DFT results

Formula & Symmetry & Case & Method & Remark & Work function [eV] \\
\hline
VTaB4 & P6/mmm & (11-20)-oriented surface, 6.1 Å film & r²SCAN+D3(BJ)-ATM+SOC & - & 5.06 \\
ScTe & P4/nmm & (110) surface, 14.1 Å film & hybrid DFT (HSE06) & - & 3.44 \\
Ir2Mg2Si & P4/mbm & (100)-oriented surface, 9.1 Å film & DFT (r2SCAN) & - & 3.99 \\
IrV9 & C2/m & (100)-oriented surface, 6.0 Å film & DFT (r2SCAN) & doubtful & 4.07 \\
Sc2Co2Zn & Immm & (100) surface, 5.9 Å film & hybrid DFT (HSE06) & - & 3.99 \\
CdLu & - & film with its surfaces parallel to the (110) planes, about 13 Å thick, with Pd for the outermost Cd & WC & - & 2.89 \\
Al2AgZr2 & P4/mbm & (100)-oriented surface, 6.6 Å film & DFT-PBEsol & - & 3.79 \\
Al5Ni2Co3 & P4/mmm & (110)-oriented surface, 8.0 Å film & hybrid DFT (HSE06) & - & 4.76 \\
LaSb2 & P4/nmm & (100)-oriented surface, 13.6 Å film & DFT (r2SCAN) & - & 3.14 \\
NbMo2SSe5 & - & sheet & rMS-RPBEl & - & 5.36 \\
Pt2TaS3Se3 & Cm & atomically thin sheet, 2 layers & HISS & doubtful & 4.65 \\
NbVO4 & Pbcn & (010)-oriented surface, 11.5 Å film & DFT-PBEsol & doubtful: this method may have relaxed the cell to another structure than the given one & 4.52 \\
AlAu4 & Cmmm & (010)-oriented surface, 4.9 Å film & r²SCAN+SOC & doubtful & 4.80 \\
AlY & - & film with its surfaces parallel to the (001) planes, about 11 Å thick, with Ga for the outermost Al & HISS & - & 3.40 \\
NbZrTe4 & C2/m & atomically thin sheet, 1 layer & HSEsol & - & 4.77 \\
ZnTi & P4/mmm & (101)-oriented surface, 13.5 Å film & DFT (r2SCAN) & - & 4.40 \\